Computed values

Cs₄RhO₄ (I4/m, #87) by r²SCAN → volume 24.7 Å³/atom
Sc2O2S (P-3m1) by diffusion Monte Carlo on cohesion (with LDA's fixed nodes, against r2SCAN) → correction by diffusion Monte Carlo to the cohesive energy -0.08 eV per atom